Computed values

HSE06 hybrid DFT predicts that ordered FrMnBr₀.₅Cl₂.₅ (space group Amm2) (+2.4% uniaxial strain along [100], other dimensions held) (remark: not the ground state) has a lowest q = 0 optical phonon frequency ν_opt (minus sign if imaginary) of 13.93 1/cm.
DFT-LDA gives GeTe (space group Cmc21) (on the lattice of SiTe) a density of states within about 0.2 eV of the Fermi energy of 0.227 states/eV per atom and an average Fermi velocity of 3.219 10⁵ m/s.
HSE06+D3(BJ) predicts that C₂F₆O₃ (space group P-1) (at 3 GPa) (remark: without LO-TO splitting) has a highest-frequency Γ mode without LO–TO splitting of 1340 1/cm.
DFT-LDA predicts that Ca₂Ag₃La (space group P4/mmm) (on the lattice of Ca2Mg3La) has a density of states within about 0.2 eV of the Fermi energy of 0.804 states/eV per atom.